Calculated properties

At the SCAN+rVV10 level, a neutral N vacancy in LaPdGaN (P4/nmm) (32-atom cell) shows an average DOS within approximately ±0.4 eV of the Fermi level of 0.366 states/eV per atom.

At the r2SCAN level, the point defect N_{i}[0] in Y6Sb5Se (C2/m) (36-atom supercell, referenced to the pure elements) shows a defect formation enthalpy ΔHf of 0.26 eV.

According to r2SCAN+D3(BJ), the (001) face of Ca2NF (Fd-3m) (7.4 Å thick film) has a surface energy of 0.87 J/m2.

According to HSE06, the point defect Zr_{Sc} (site 3 of 4) in YSc4InN6 (P3m1) (substituted fraction x = 1/12) has a calculated widest band gap in the vicinity of the Fermi level of 1.185 eV and a calculated HOMO-LUMO gap of 0.000 eV.

According to HSE06, Hf substituting for Y in LiYF4 (I41/a) (1 in 4) (remark: doubtful) has a maximum local spin moment of 0.517 μB.

At the SOGGA level, the point defect H_{i}[0] in HfZn8 (I4/mmm) (27-atom supercell) shows an average DOS within approximately ±0.4 eV of the Fermi level of 0.335 states/eV per atom.

At the HSE06+D3 level, Hf2ZrS2Se4 (C2/m) shows a calculated energy band gap of 1.26 eV.

According to PBEsol, the (100) face of CoNiSi2 (P21) (8.8 Å thick film) has an average DOS within approximately ±0.2 eV of the Fermi level of 0.653 states/eV per atom.